Calculated properties

monoclinic Ti₇WSi₅Ge₃ in No. 6, neutral Ti vacancy (V_Ti) (site 3 of 7), 32-atom host supercell by DFT-PBEsol -> electronic DOS in a window of about ±0.4 eV centered on the Fermi energy 0.638 states/eV per atom
orthorhombic BiIn₂RuO₈ in No. 65, neutral In vacancy (V_In), 24-atom host supercell by r²SCAN+D3(BJ) -> electronic DOS in a window of about ±0.4 eV centered on the Fermi energy 0.222 states/eV per atom, spin polarization around the Fermi energy -7.42 %, total spin magnetic moment of the cell 0.962 μ_B, largest local spin magnetic moment μ_spin 0.353 μ_B
orthorhombic ReWNb₂Se₈ in No. 25, Bi at the Re position (Bi_Re), 1-in-4 replacement by rVV10 -> electronic DOS in a window of about ±0.4 eV centered on the Fermi energy 0.462 states/eV per atom, largest local spin magnetic moment μ_spin 0.000 μ_B
tetragonal PdTi₂Si₂ in No. 127, neutral Pd on the Ti site (Pd_Ti), 30-atom host supercell by HISS (remark: doubtful: the average over energy may be far from the value at the Fermi level itself, and can even change the other way) -> electronic DOS in a window of about ±0.4 eV centered on the Fermi energy 0.339 states/eV per atom
monoclinic Sc₃Sb₂Te in No. 12, As at the Sb position (As_Sb), 1-in-10 replacement by DFT-r2SCAN -> electronic DOS in a window of about ±0.4 eV centered on the Fermi energy 0.402 states/eV per atom
rhombohedral GaNiMgSr in No. 160 by r²SCAN+rVV10 -> electronic DOS in a window of about ±0.4 eV centered on the Fermi energy 0.573 states/eV per atom
Nb2WCrC2 in P4mm, neutral Nb-on-W antisite, 24-atom cell by DFT-PBEsol -> electronic DOS in a window of about ±0.4 eV centered on the Fermi energy 0.491 states/eV per atom
cubic NbO (niobium(II) oxide) in No. 221, Zn at the Nb position (Zn_Nb), 1-in-12 replacement by PBEsol+U -> electronic DOS in a window of about ±0.4 eV centered on the Fermi energy 0.380 states/eV per atom
orthorhombic Co₂NiSi₂ in No. 51 by mBEEF -> electronic DOS in a window of about ±0.4 eV centered on the Fermi energy 0.510 states/eV per atom
monoclinic In₂Ba₄O in No. 11 by HISS -> electronic DOS in a window of about ±0.4 eV centered on the Fermi energy 0.603 states/eV per atom
tetragonal Al₄Ag₅ in No. 139, neutral Ag vacancy (V_Ag) (next to 6 Ag and 6 Al), 27-atom host supercell by DFT-r2SCAN -> electronic DOS in a window of about ±0.4 eV centered on the Fermi energy 0.326 states/eV per atom
monoclinic PdAg₂PtMg₂ in No. 6 by DFT-PBEsol -> electronic DOS in a window of about ±0.4 eV centered on the Fermi energy 0.298 states/eV per atom, formation energy referenced to the Cmmm phases of Mg₂PtPd₃ and Mg₂PtAg₃ -19.20 meV/atom
Fe2CoAl4 in I4/mmm, neutral Fe vacancy, 28-atom cell by DFT-HSE06 (remark: doubtful: the average over energy may be far from the value at the Fermi level itself, and can even change the other way) -> electronic DOS in a window of about ±0.4 eV centered on the Fermi energy 0.296 states/eV per atom
tetragonal Ir₉RuNb₂ in No. 123, neutral Ru on the Nb site (Ru_Nb), 48-atom host supercell by r²SCAN+SOC -> electronic DOS in a window of about ±0.4 eV centered on the Fermi energy 0.734 states/eV per atom
trigonal MnTiTe₄ in No. 164, neutral Ti on the Te site (Ti_Te) (next to 3 Mn), 24-atom host supercell by DFT (LDA) (remark: doubtful) -> electronic DOS in a window of about ±0.4 eV centered on the Fermi energy 0.686 states/eV per atom, spin polarization around the Fermi energy -10.48 %, total spin magnetic moment of the cell 9.995 μ_B, largest local spin magnetic moment μ_spin 3.115 μ_B
hexagonal Ga₃Hf₅ in No. 193 by DFT-PBEsol -> electronic DOS in a window of about ±0.4 eV centered on the Fermi energy 0.762 states/eV per atom
trigonal TiMn₂AgLiSe₆ in No. 149 by DFT-r2SCAN -> electronic DOS in a window of about ±0.4 eV centered on the Fermi energy 0.339 states/eV per atom, spin polarization around the Fermi energy 90.36 %, largest local spin magnetic moment μ_spin 4.163 μ_B, formation energy referenced to the P3̄1m phases of Ag₂Mn₂TiSe₆ and Li₂Mn₂TiSe₆ -5.551 meV/atom
W3Mo in P4/mmm by r²SCAN+D3(BJ)-ATM -> electronic DOS in a window of about ±0.4 eV centered on the Fermi energy 0.452 states/eV per atom
monoclinic Co₁₀Rh₃Ir₃ in No. 5 by DFT-r2SCAN -> electronic DOS in a window of about ±0.4 eV centered on the Fermi energy 0.892 states/eV per atom, spin polarization around the Fermi energy -46.77 %, largest local spin magnetic moment μ_spin 2.162 μ_B, formation energy referenced to the I4̄m2 phases of Rh₃Co₅ and Ir₃Co₅ -1.666 meV/atom
orthorhombic ZrTiCuS₄ in No. 74, neutral Cu vacancy (V_Cu), 28-atom host supercell by r²SCAN-L -> electronic DOS in a window of about ±0.4 eV centered on the Fermi energy 0.473 states/eV per atom
tetragonal Zn₇NiCa₂ in No. 115, neutral Zn vacancy (V_Zn) (site 1 of 5), 30-atom host supercell by DFT-HSE06 -> electronic DOS in a window of about ±0.4 eV centered on the Fermi energy 0.345 states/eV per atom
L12 Ni3Fe in Pm-3m, Pd substituting for Fe, 1 in 8 by r²SCAN+rVV10 -> electronic DOS in a window of about ±0.4 eV centered on the Fermi energy 0.639 states/eV per atom, spin polarization around the Fermi energy -60.42 %, total spin magnetic moment of the cell 39.2 μ_B, largest local spin magnetic moment μ_spin 3.211 μ_B
tetragonal Zn₂Rh₄MgGe in No. 123 by DFT-r2SCAN -> electronic DOS in a window of about ±0.4 eV centered on the Fermi energy 0.312 states/eV per atom
hexagonal GaNbTiC in No. 187, Ta at the Nb position (Ta_Nb), 1-in-8 replacement by BEEF-vdW -> electronic DOS in a window of about ±0.4 eV centered on the Fermi energy 0.349 states/eV per atom
orthorhombic GaZn₅Mn₂ in No. 55 by HISS -> electronic DOS in a window of about ±0.4 eV centered on the Fermi energy 0.286 states/eV per atom, spin polarization around the Fermi energy -33.93 %, largest local spin magnetic moment μ_spin 3.956 μ_B
trigonal VHf₂N₃ in No. 164, Ta at the vanadium position (Ta_V), 1-in-4 replacement by DFT-r2SCAN (remark: doubtful) -> electronic DOS in a window of about ±0.4 eV centered on the Fermi energy 0.436 states/eV per atom
monoclinic WLuO₄ in No. 13 by rMS-RPBEl -> electronic DOS in a window of about ±0.4 eV centered on the Fermi energy 0.413 states/eV per atom
Co7Pt in Fm-3m, Cu substituting for Co (next to 12 Co), 1 in 28 by WC -> electronic DOS in a window of about ±0.4 eV centered on the Fermi energy 1.184 states/eV per atom, spin polarization around the Fermi energy -64.67 %, total spin magnetic moment of the cell 46.28 μ_B, largest local spin magnetic moment μ_spin 1.773 μ_B
trigonal TiW₂Si₂C₅ in No. 156, neutral W vacancy (V_W) (site 1 of 2), 40-atom host supercell by OFR2 -> electronic DOS in a window of about ±0.4 eV centered on the Fermi energy 0.357 states/eV per atom
cubic La₃MgO in No. 221, neutral Mg on the La site (Mg_La), 40-atom host supercell by HSE12 -> electronic DOS in a window of about ±0.4 eV centered on the Fermi energy 0.618 states/eV per atom
tetragonal Pt₁₄MoV in No. 123 by DFT-r2SCAN -> electronic DOS in a window of about ±0.4 eV centered on the Fermi energy 0.972 states/eV per atom, spin polarization around the Fermi energy 13.27 %, largest local spin magnetic moment μ_spin 1.453 μ_B
orthorhombic RuW₃Ta₄ in No. 47, neutral W vacancy (V_W) (site 2 of 2), 32-atom host supercell by r²SCAN+rVV10 -> electronic DOS in a window of about ±0.4 eV centered on the Fermi energy 0.570 states/eV per atom